| Compound | Case | Method | Result |
|---|---|---|---|
| dication [Cr(C2H7O7P2)(H2O)5]²⁺ in water | octahedral, quartet, ligand bound by 1 phosphoryl O, protonated at alcohol O and phosphoryl O ×3; ligand, in any protonation state: 1-hydroxyethane-1,1-diphosphonate | ωB97M-V/SMD//B3LYP-D4 with no outer waters | HOMO level -10.416 eV; LUMO energy (may be a diffuse state) -0.088 eV; continuum solvation free energy ΔG_solv -937.5 kJ/mol; dipole moment about the center of mass 24.41 D |
| [Ti(C3H2O4)2(OH)(H2O)]- (solvent: water) | octahedral, singlet, ligand bound by 4 carboxyl O; ligand, in any protonation state: malonate | ωB97M-V/SMD//B3LYP-D4 with no outer waters | HOMO level -10.165 eV; LUMO energy (may be a diffuse state) -0.294 eV; continuum solvation free energy ΔG_solv -306.4 kJ/mol; dipole moment about the center of mass 12.96 D |
| aqueous species Pd(C2H8N2)(OH)(H2O)⁺ | square planar, singlet, ligand bound by 2 amine N; ligand, in any protonation state: ethylenediamine | ωB97M-V/SMD//B3LYP-D4 with no outer waters | HOMO level -9.549 eV; LUMO energy (may be a diffuse state) 0.464 eV; continuum solvation free energy ΔG_solv -317.2 kJ/mol; dipole moment about the center of mass 9.31 D |
| [Sb(C10H13N2O8)]⁰(aq) | roughly square pyramidal, singlet, ligand bound by 2 amine N and 3 carboxyl O, protonated at carboxyl O; ligand, in any protonation state: ethylenediaminetetraacetate | ωB97M-V/SMD//B3LYP-D4 with no outer waters | HOMO level -9.523 eV; LUMO energy (may be a diffuse state) 0.713 eV; continuum solvation free energy ΔG_solv -207.3 kJ/mol; μ 15.80 D |
| aqueous species Ce(C6H5O7)(H2O)5⁺ | dodecahedral, singlet, ligand bound by 1 alcohol O and 2 carboxyl O, protonated at carboxyl O; ligand, in any protonation state: citrate | ωB97M-V/SMD//B3LYP-D4 with no outer waters | HOMO level -10.113 eV; LUMO energy (may be a diffuse state) -1.889 eV; continuum solvation free energy ΔG_solv -632.6 kJ/mol; dipole moment about the center of mass 38.61 D |
| aqueous species Cu(C6H8N3O2)(H2O)4⁺ | octahedral, doublet, ligand bound by 1 amine N and 1 ring N, protonated at ring N; ligand, in any protonation state: L-histidinate | ωB97M-V/SMD//B3LYP-D4 with no outer waters | HOMO level -9.105 eV; LUMO energy (may be a diffuse state) -0.504 eV; continuum solvation free energy ΔG_solv -446.2 kJ/mol; dipole moment about the center of mass 22.74 D |
| aqueous [Co(C7H3NO4)(H2O)3] | distorted octahedral, quartet, ligand bound by 2 carboxyl O and 1 ring N; ligand, in any protonation state: dipicolinate | ωB97M-V/SMD//B3LYP-D4 with no outer waters | HOMO level -9.479 eV; LUMO energy (may be a diffuse state) 0.285 eV; continuum solvation free energy ΔG_solv -227.5 kJ/mol; μ 7.79 D |